First-principles data

single Al atom on freestanding monolayer 1H-MoS₂ with an O_S substitutional defect in the upper face, at the transition state for passing through; r2SCAN+rVV10; shortest Al–Mo interatomic distance 2.44 angstrom; deformation energy of the sheet 7.31 eV
bcc Mo Σ9 (114)[1-10] symmetrical tilt grain boundary containing Al, substituting for Mo, 1.19 solute atoms per nm²; r2SCAN meta-GGA; minimum Al–Mo separation 2.58 angstrom; Bader charge on the aluminum solute 1.10 e; additional expansion perpendicular to the boundary plane vs. the clean boundary -0.04 angstrom